BaPbHf2O6 (P4/mmm, #123), -4.5% equibiaxial strain in (001), other strain components zero by HSE06@PBE → calculated lowest direct band-gap energy E_dir 4.785 eV
rock-salt PbSe, under uniaxial strain of +3% in the [110] direction, other dimensions fixed by GW (G₀W₀@PBEsol) → calculated lowest direct band-gap energy E_dir 0.760 eV; vs observed: unstrained PbSe (rocksalt, Fm-3m): smallest direct gap 0.29 eV (300 K, direct)